DFT results

| formula | symmetry | case | theory | remark | result |
|---|---|---|---|---|---|
| trigonal ZnHg3Cd2Te6 | P3m1, #156 | neutral Hg vacancy (site 3 of 3), 36-atom host supercell, chemical potentials taken from the elemental phases | PBEsol | doubtful | E_f 1.50 eV |
| HfZrCl8 | P2 | - | PBE+D3(BJ) | - | heat of formation -1.96 eV/atom |
| (0001)-oriented hexagonal Co3Si surface | P63/mmc, #194 | 3.9 Å slab | PBEsol | - | work function Φ 4.94 eV |
| tetragonal ZnMg3O4 | P4/mmm, #123 | Cu on the Zn site, 1 out of 4 | PBE | - | substitution energy 1.96 eV |
| GeSi3C3Sn | P3m1 | Sb substituting for Ge, 1 in 4 | LDA | - | DOS within ~0.4 eV of EF 0.190 states/eV per atom |
| cubic In4CN3 | Pm-3m, #221 | - | WC | - | DOS within ~0.4 eV of EF 0.327 states/eV per atom |
| C | R-3m | sheet, 3 layers | rev-vdW-DF2 | - | average nearest-neighbour interatomic distance 1.423 angstrom; thickness between the outermost atoms 6.917 angstrom; mean layer spacing 3.458 angstrom |
| ZrTi3Si4 | Pm | Al substituting for Si (site 1 of 4), 12.5% Al | r²SCAN | - | DOS within ~0.4 eV of EF 0.397 states/eV per atom |